First-principles data

Task: estimate the r²SCAN+U, scaled to measurement result for melilite-type MgO₇Si₂Sr₂.
Answer: photoluminescence (PL) emission energy of divalent manganese from r2SCAN with a Hubbard U correction 2.35 eV

Task: estimate the r²SCAN, with faces that a learned potential relaxed and DFT didn't result for Al₃C₃Sc [P6₃/mmc].
Answer: energy of formation of a 5 nm nanocrystal based on surface slabs optimised with an ML potential instead of DFT -0.260 eV/atom

Task: estimate the VASP (PBEsol) result for SnO grown in a hydrogen ambient (10^−3 bar, 700 °C, anion share 1) with K at a doping level of 10^19.8 cm⁻³ (remark: hydrogen from H2 or its compound with the anion, whichever gives it the lower chemical potential).
Answer: log₁₀ of the free-hole density nh in cm⁻³ 19.87, acceptor transition level relative to the VBM 0.0606 eV and chemical-potential supersaturation 0.220 eV

Q: What does r²SCAN give for C15b HfNi₅?
A: The ΔEf is -0.32 eV/atom.

Task: estimate the r²SCAN+rVV10 result for BaPTe₃ [P2₁/c].
Answer: density ρ 5.23 g/cm³, E_hull (compound itself excluded from the hull) 16 meV per atom and E_coh per atom 3.52 eV/atom

Task: estimate the HSE result for Br₆Cd₂Sr [R-3].
Answer: calculated energy gap 4.20 eV

Q: What does GGA-PBE give for the H₂P-Si-Si-F surface dimer (ε = +0.5%)?
A: The destabilization energy from strain and crowding is 0.05 eV per dimer and the ionization energy EI is 5.27 eV.

Task: estimate the r²SCAN result for InPt₂U₂ [P4/mbm].
Answer: ΔEf -0.80 eV/atom

Q: What does PBEsol, with faces that a learned potential relaxed and DFT didn't give for Ba₂F₆Mg [I4/mmm]?
A: The energy of formation of a 5 nm nanocrystal based on surface slabs optimised with an ML potential instead of DFT is -3.693 eV/atom.

Task: estimate the r²SCAN result for IrMgPt₂ [P4/mmm].
Answer: density ρ 16.90 g/cm³, E_hull (compound itself excluded from the hull) 116 meV per atom, E_coh per atom 5.47 eV/atom and DOS at EF 0.76 per eV per atom

Task: estimate the DFT code (LDA) result for Si-face 3C-SiC(111) terminated with 2/3 ML CN and 1/3 ML CH₃ under −0.5% strain (remark: counted from the hydrogen-terminated face).
Answer: Δ(surface stress) -3.39 N/m

Task: estimate the DFT code (LDA) result for Sb-doped Ag (dilute limit, −1.5 GPa, 410 °C) (remark: positive pressure is hydrostatic tension).
Answer: activation energy for vacancy–solute exchange 0.557 eV, relaxation volume V_rel of the solute atom 7.70 Å³, solute diffusion activation energy 1.71 eV and log10 of the solute diffusion coefficient in cm²/s -14.59

Task: estimate the HSE result for Se₂SnSr [Pmn2₁].
Answer: calculated energy gap 1.04 eV

Q: What does the learned potential PET-MAD, at its own relaxed structure and not DFT's give for AsCu₃ [Pmmn]?
A: The volume from machine-learning force field relaxation without DFT refinement is 12.80 Å3/atom, the energy of formation from structural optimisation using only a machine-learning force field is 0.069 eV/atom and the energy relative to competing phases after MLIP-only relaxation is 69 meV per atom.

Q: What does r²SCAN give for Bi₂In₄NiPa₂ [I4/mmm]?
A: The density ρ is 10.18 g/cm³, the E_coh per atom is 3.74 eV/atom and the DOS at EF is 0.72 per eV per atom.

Task: estimate the HSE result for Ac₂Bi₂K₂O [I4/mmm].
Answer: calculated Eg (direct) 0.24 eV

Task: estimate the HSE (32% exact exchange) with Kumagai-Oba charge correction result for the Sn impurity in Al₁₁Ga₃₆In₁N₄₈.
Answer: ε(+/−) depth -0.238 eV and defect correlation energy U 0.544 eV

Q: What does r²SCAN give for B₂CsIr₂ [I4/mmm]?
A: The net magnetization is 0.00 Bohr magnetons per atom.

Q: What does r²SCAN give for In₄Rh₄Sc [R-3m]?
A: The density ρ is 9.42 g/cm³, the E_hull (compound itself excluded from the hull) is 19 meV per atom, the E_coh per atom is 4.59 eV/atom and the DOS at EF is 0.56 per eV per atom.

Task: estimate the vdW-DF3-opt2 result for Br₂PY₂ [P-3m1].
Answer: mean atomic volume 26.7 Å3/atom

Task: estimate the r²SCAN result for Cs₃GdO₃ [P-1].
Answer: density ρ 5.23 g/cm³, E_hull (compound itself excluded from the hull) 26 meV per atom and E_coh per atom 4.14 eV/atom

Task: estimate the r²SCAN energies of spin-polarised determinants result for diamond NV⁻ (cap Ge, ε = (−1.48, +0.27, +0.37)%).
Answer: energy of the singlet state above the triplet 0.18 eV

Task: estimate the VASP (PBEsol with hybrid band edges) result for 10^20 cm⁻³ Nb-doped WSe₂ from growth at 1100 °C and anion share 0.65 (remark: an upper limit).
Answer: log10 of the number of compensating elementary charges per cm³ 12

Q: What does r²SCAN give for the (0001) surface of BiTe₂Tl [R-3m]?
A: The surface energy γ is 0.19 J/m^2.

Q: What does GGA-PBE give for C15 Ir₂Th?
A: The net magnetization is 0.00 Bohr magnetons per atom.

Q: What does r²SCAN give for DyNiOsSi₂ [P4/nmm] (remark: 4f levels left out)?
A: The calculated energy gap is 0.00 eV.

Task: estimate the r²SCAN result for HoNiTe₂ [P-3m1].
Answer: ΔEf -0.92 eV/atom

Task: estimate the r²SCAN+rVV10 result for the (111) surface of antifluorite Cl₆K₂Pd.
Answer: surface energy γ 0.18 J/m^2

Task: estimate the r²SCAN+rVV10 with independent particles and HSE06's gap, at 589 nm result for Ca3Al2Si3O12 [Ia-3d] (gap: HSE06, wavelength: 589, thickness: 500).
Answer: real part of the refractive index at 589 nm (provided the direct gap exceeds the photon energy) 1.72 and optical birefringence at λ = 589 nm (provided ħω is below the direct bandgap) 0.000

Task: estimate the HSE (33% exact exchange) with PBEsol spin-orbit shift result for ZnTe, doped with 10^18.3 cm⁻³ As, grown at 1000 °C with anion share 0.45 and 10^−1 bar of hydrogen, annealed at 500 °C.
Answer: acceptor transition level relative to the VBM 0.0481 eV

Q: What does GGA-PBE give for AgGeSr [P6₃/mmc]?
A: The mean atomic volume is 26.4 Å3/atom.

Q: What does r²SCAN+rVV10 give for AgCl₆Rb₂Sb [P2₁/c]?
A: The mean atomic volume is 28.6 Å3/atom.